formula  system  method  remark  result
bare Cu(111)  reaction RuCpEt(CO)2 → Ru(C5H5)Et(CO)* + CO* (RuCpEt(CO)2 = dicarbonyl(cyclopentadienyl)(ethyl)ruthenium) at a full inhibitor layer of aniline (bound by aniline → C6H6N* + ½ H2; 5.4 per nm²), 1.48 nm² cell, gas at 10 Pa  transition-state theory on optB88-vdW//r²SCAN+rVV10  not checked against measurements; a structure isn't fully relaxed; a surface atom is drawn up, over an unknown barrier; from a constrained structure, not a true saddle; its electronic state is in doubt; with estimated vibrations  Arrhenius activation energy of the reaction from the adsorbed state (250 °C) 2.67 eV; log10 of the rate constant of the reaction from the adsorbed state in s⁻¹ (250 °C) -13.5; log10 of the reaction probability per collision (250 °C) -26.4
amorphous HfO₂ with 6.7×10¹⁴ OH/cm²  reaction O-[C3H9Si]* + ZrCl4 → O-ZrCl3* + [C3H9Si]Cl at a full inhibitor layer of (dimethylamino)trimethylsilane (bound by SiMe3(NMe2) + H* → SiC3H9* + C2H7N; 2.5 per nm²), less one molecule per cell,, 1.19 nm² cell, gas at 10 Pa  transition-state theory on optB88-vdW//r²SCAN+rVV10  not checked against measurements; one patch of a glass that a learned potential made; with estimated vibrations  log10 of the net rate per site in s⁻¹, ignoring competing reactions (150 °C) -12.8; log10 of the net rate per site in s⁻¹, ignoring competing reactions (250 °C) -7.9; log10 of the net rate per site in s⁻¹, ignoring competing reactions (350 °C) -4.5
β-Si3N4(0001) with 6.0 OH and 6.0 NH per nm², carrying the product of O-H* + Ru(EtCp)(dmpd) → O-Ru(EtCp)* + Hdmpd  H2 adsorbed, 1.50 nm² cell  ωB97M-V//r²SCAN+rVV10  not checked against measurements; includes a rearrangement of the surface; the reference surface relaxed to a lower form; the slab has a lower form  molecular adsorption energy (negative if bound) -0.52 eV
amorphous SiO₂ with 4.1×10¹⁴ OH/cm²  reaction O-H* + Mo(MeCp)(CO)2(NO) → O-Mo(CO)2(NO)* + MeCpH (Mo(MeCp)(CO)2(NO) = dicarbonyl(methylcyclopentadienyl)(nitrosyl)molybdenum) at a full inhibitor layer of acetic acid (bound by AcOH + OH* → C2H3O2* + H2O; 3.4 per nm²), less one molecule per cell,, 1.45 nm² cell  r²SCAN+rVV10  an unconfirmed saddle; one patch of a glass that a learned potential made; the slab has a lower form  Bader charge of the reacting O atom at the transition state -1.48 e; Bader charge of the reacting H atom at the transition state 0.61 e; Bader charge of the reacting Mo atom at the transition state 1.67 e; Bader charge of the reacting C atom at the transition state -0.17 e
bare (0001) face of ruthenium  tricarbonyl(trimethylenemethane)ruthenium adsorbed on a full inhibitor layer of (3-aminopropyl)triethoxysilane (bound by APTES → SiC9H22NO3* + ½ H2; 1.3 per nm²), 1.57 nm² cell  transition-state theory on optB88-vdW//r²SCAN+rVV10  not checked against measurements; it binds more strongly between the inhibitors; with estimated vibrations  Arrhenius activation energy of molecular desorption (250 °C) 0.63 eV; log10 of the rate constant of molecular desorption in s⁻¹ (150 °C) 10.0; log10 of the rate constant of molecular desorption in s⁻¹ (250 °C) 11.5; log10 of the rate constant of molecular desorption in s⁻¹ (350 °C) 12.4
bare W(110)  reaction AlCl3 → AlCl2* + Cl* at a full inhibitor layer of aniline (bound by aniline → C6H6N* + ½ H2; 2.7 per nm²), 1.48 nm² cell, gas at 10 Pa  transition-state theory on rev-vdW-DF2//r²SCAN+rVV10  not checked against measurements; the inhibitors move aside, over an unknown barrier; with estimated vibrations  log10 of the rate constant of the reaction from the adsorbed state in s⁻¹ (250 °C) 4.6
amorphous MoO₃ with an OH density of 4.1 nm⁻², as a model of native Mo oxide  reaction Ru(EtCp)2 → C14H17Ru* + H* (by C-H scission; Ru(EtCp)2 = bis(ethylcyclopentadienyl)ruthenium) at a full inhibitor layer of butylphosphonic acid (bound by BuPO3H2 + OH* → PC4H10O3* + H2O; 3.4 per nm²), 1.46 nm² cell, gas at 10 Pa  transition-state theory on HSE06-D3(BJ)//r²SCAN+rVV10  not checked against measurements; a structure isn't fully relaxed; from a constrained structure, not a true saddle; one patch of a glass that a learned potential made; the product can fall back, so it assumes a further step that takes 1 s; with estimated vibrations  log10 of the net rate per site in s⁻¹, ignoring competing reactions (150 °C) -20.2; log10 of the net rate per site in s⁻¹, ignoring competing reactions (250 °C) -17.8; log10 of the net rate per site in s⁻¹, ignoring competing reactions (350 °C) -17.2
clean (100) surface of TiN  bis(ethylcyclopentadienyl)ruthenium adsorbed on a full inhibitor layer of 1,2-ethanedithiol (bound by ethanedithiol → C2H5S2* + ½ H2; 3.4 per nm²), 1.78 nm² cell  optB88-vdW//r²SCAN+rVV10  not checked against measurements; the reference layer relaxed to a lower form  molecular adsorption energy (negative if bound) -1.06 eV
(110)-oriented Mo with a (2×1) superstructure of O in threefold hollows (one O per two surface Mo atoms)  reaction Ru(tmm)(CO)3 → RuC6H6O2* + CO* (Ru(tmm)(CO)3 = tricarbonyl(trimethylenemethane)ruthenium) at a full inhibitor layer of (dimethylamino)trimethylsilane (bound by SiMe3(NMe2) → SiC3H9* + C2H6N*; 1.1 per nm²), less one molecule per cell,, 1.82 nm² cell, gas at 10 Pa  transition-state theory on rev-vdW-DF2//r²SCAN+rVV10  not checked against measurements; from a constrained structure, not a true saddle; the product can fall back, so it assumes a further step that takes 1 s; with estimated vibrations  log10 of the net rate per site in s⁻¹, ignoring competing reactions (150 °C) -9.0; log10 of the net rate per site in s⁻¹, ignoring competing reactions (250 °C) -10.2; log10 of the net rate per site in s⁻¹, ignoring competing reactions (350 °C) -11.0
hydroxylated wurtzite ZnO(0001), with 5.6 bridging OH per nm²  reaction HfCl4 → HfCl3* + Cl* at a full inhibitor layer of (dimethylamino)trimethylsilane (bound by SiMe3(NMe2) + H* → SiC3H9* + C2H7N; 2.8 per nm²), less one molecule per cell,, 1.44 nm² cell  r²SCAN+rVV10  not checked against measurements; the polar slab has an unscreened field  transition-state energy (relative to the separated reactants) -3.08 eV; activation barrier (from the adsorbed state) 0.50 eV; reaction energy (from the separated reactants to the adsorbed products) -3.19 eV
amorphous Al₂O₃ with 7.2×10¹⁴ OH/cm²  MoO2Cl2 adsorbed on a full inhibitor layer of (dimethylamino)dimethyl(3,3,3-trifluoropropyl)silane (bound by SiMe2(C2H4CF3)(NMe2) + H* → SiC5H10F3* + C2H7N; 1.8 per nm²), less one molecule per cell,, 1.11 nm² cell  ωB97M-V//r²SCAN+rVV10  not checked against measurements; one patch of a glass that a learned potential made; the slab has a lower form  molecular adsorption energy (negative if bound) -1.45 eV
bare Pt(111)  bis(acetylacetonato)dioxomolybdenum adsorbed, 1.67 nm² cell  transition-state theory on rev-vdW-DF2//r²SCAN+rVV10  this method missed its lab check on desorption; its electronic state is in doubt  Arrhenius activation energy of molecular desorption (250 °C) 1.79 eV; log10 of the rate constant of molecular desorption in s⁻¹ (150 °C) 2.5; log10 of the rate constant of molecular desorption in s⁻¹ (250 °C) 6.6; log10 of the rate constant of molecular desorption in s⁻¹ (350 °C) 9.3; log10 of the rate constant of molecular desorption in s⁻¹ (450 °C) 11.3
disordered RuO₂ adlayer on Ru(0001) with surface OH coverage of 3.8 per nm² (model of native RuOx on Ru)  reaction [C4H9S]* + MoCl5 → Cl* + [C4H9S]MoCl4 at a full inhibitor layer of butanethiol (bound by BuSH + OH* → C4H9S* + H2O; 3.8 per nm²), 1.57 nm² cell  rev-vdW-DF2//r²SCAN+rVV10  not checked against measurements; an unconfirmed saddle; its electronic state is in doubt; one patch of a glass that a learned potential made; the adsorbed precursor is ionized, so this holds only at about one per cell  activation barrier (from the adsorbed state) 0.33 eV